Computed values

* CaCdC2O6 (R-3), lutetium replacing calcium (Lu_Ca), 1 in every 4 substituted: MACE-MPA-0 (machine-learned potential) energy of substitution -0.94 eV
* V3Al (Cmmm): LDA (remark: doubtful: it includes the strain energy of another functional's geometry) formation enthalpy -0.07 eV per atom
* Sc2Pt2Ga (Immm): GGA-PBEsol Debye temperature derived from elastic moduli 265.9 K
* SrZnAsF (P4/nmm), (100) face, t_film = 6.1 Å: GGA-PBEsol surface energy σ 0.79 J/m^2